When the 8-formula-unit SrTiO3 perovskite supercell with 1 Si substituted for Ti (R-3 symmetry, under stress-free conditions) is calculated with r2SCAN+rVV10 (remark: not checked against measurements), the effective coordination number of Ti is 5.9, the largest displacement of Ti from its ideal site is 0.00 Å, the mean bond length of Si is 1.839 Å, the shortest bond of Si is 1.839 Å, the effective coordination number of Si is 6 and the largest displacement of Si from its ideal site is 0.00 Å.

We ran DFT (r2SCAN) on an O atom (bonded to 3 In; to 2 In and 1 Ga without the defect; 2.82 Å from the defect) at interstitial H (charge -1; as a hydroxyl; nearest metals Ga at 2.4 Å, In at 2.7 Å, In at 2.8 Å, In at 2.8 Å and In at 3.2 Å) in a-In-Ga-O (cation ratio In:Ga = 2:1) (remark: not checked against measurements; a learned potential made the glass; it may ionize in a larger cell; metals trap two of the electrons, and in HSE06 such forms are almost never as stable as charge +1; without the cell's charged background, about 0.2 eV higher per unit of positive charge; with the core hole its sign may differ) and found that its initial-state O 1s binding-energy shift (relative to its element's mean in the defect-free film) is -0.68 eV and its initial-state O 1s binding-energy shift (relative to the same atom without the defect) is -0.67 eV.

We ran B2GP-PLYP-D3(BJ)//ωB97X-D3(BJ) on gaseous InCl3(OH2) (name: aquatrichloroindium) (remark: not checked against measurements) and found that its vertical ionization energy is 11.36 eV, its adiabatic ionization energy is 10.30 eV, its vertical electron affinity is 0.58 eV, its adiabatic electron affinity (the anion is in loosely held pieces) is 2.02 eV and its anion vertical detachment energy (the anion is in loosely held pieces) is 3.85 eV.

We ran HSE06 on r2SCAN+rVV10 geometries on charge-compensated Gd/Ga co-doped polar orthorhombic Hf0.5Zr0.5O2 (Pca2_1) with Gd on 6.25% and Ga on 6.25% of cation sites and vacancies on 3.12% of O sites (fully relaxed, one Hf14Zr14Gd2Ga2O62 SQS, uniform shift-across (SA) switching path through Pbcm, O passing through the cation planes) (remark: includes an atom's hop to another site; 4f levels left out) and found that its calculated band gap (at the transition state) is 5.15 eV.

When one CO molecule in borophosphosilicate glass (BPSG) with 3 B and 2 P atoms per 14 Si atoms (Si28B6P4O75 cell) (bottleneck in one cell, ring of 5 Si + 1 B + 1 P + 7 O, center 2.03 Å from the closest atom of the pristine glass, closest contact d(C–O) = 2.41 Å) is calculated with r2SCAN on r2SCAN+rVV10 geometries (remark: not checked against measurements; the glass is a bond-switching model), the barrier to permeation (highest point of the easiest path through the glass, relative to the free gas) is 0.96 eV and the barrier to diffusion (highest point of the easiest path through the glass, relative to the lowest site) is 0.97 eV.

When vacancy-compensated Ba-doped Pca2₁ HfO2, Ba on 3.12% of cation sites and vacancies on 1.56% of O sites (film orientation (001), biaxial strain 0%, alloy model: one Hf31BaO63 SQS, domain state: single, tensor axes: 1 = long axis, 3 = P direction from the fluorite reference) is calculated with DFT (LDA) (remark: not checked against measurements), the elastic constant C11 is 406 GPa, the elastic constant C22 is 379 GPa, the elastic constant C33 is 376 GPa, the elastic constant C23 is 127 GPa, the elastic constant C13 is 127 GPa and the elastic constant C12 is 158 GPa.

We ran LC-ωPBE-D3(BJ)/SMD//B3LYP-D4 on the aqueous cleavage of the In-O bond of In(OH)2(H2O)-OGa(OH)2(H2O) (a cluster model of an oxide of In, Ga, Zn or Sn, such as IGZO or ITO) by oxalic acid (pathway with the entering group first bound to the metal, at 1 M etchant with 3 more explicit waters) (remark: this method missed its lab check; the change with temperature is unreliable; the metal has fewer neighbors than in many solids, so may react far more easily than its film; the metal may hold too few waters; ωB97M-V's barriers on metals are below measured ones; forms with a further bridge, which can be much lower, were left out) and found that its log10 of the Eyring rate per bond in s⁻¹ (80 °C, 1 mol/L of etchant) is 2.2.

When As on Si's site next to N on O's site in alpha-quartz SiO2 in P3221 (charge 0, atom: N with 1 As at 1.66 Å and 1 Si at 1.67 Å, part of the defect) is calculated with DFT (r2SCAN), the Bader charge of N (ground state) is -1.68 e.